First-principles data

Cs₂CuP (Cmcm, #63) by r2SCAN+SOC → valence-band spin splitting 0.00 meV, valence-band spin-splitting strength αv 0.00 eV Å, conduction-band spin splitting 0.00 meV, SOC-induced spin-splitting parameter α (conduction band) 0.00 eV Å
Cs₂SrMgAs₂ (P4̄m2, #115) by r2SCAN+SOC → valence-band spin splitting 0.00 meV, conduction-band spin splitting 0.00 meV, SOC-induced spin-splitting parameter α (conduction band) 0.06 eV Å
K3YBi2Se6 (C2/m) by r2SCAN+SOC → valence-band spin splitting 0.00 meV, valence-band spin-splitting strength αv 0.00 eV Å, conduction-band spin splitting 0.00 meV, SOC-induced spin-splitting parameter α (conduction band) 0.00 eV Å
NaCuCl₂ (Pnma, #62) by r2SCAN+SOC → valence-band spin splitting 0.00 meV, valence-band spin-splitting strength αv 0.00 eV Å, conduction-band spin splitting 0.00 meV, SOC-induced spin-splitting parameter α (conduction band) 0.00 eV Å